1. Ga4Al2PSb5 in P3m1: PBEsol lowest optical phonon at the zone centre (negative if imaginary) 30.27 cm⁻¹
2. RuPtO4 in Cmmm, +2.4% equibiaxial strain in (001): SevenNet-0 (machine-learned potential) lowest optical phonon at the zone centre (negative if imaginary) 131.1 cm⁻¹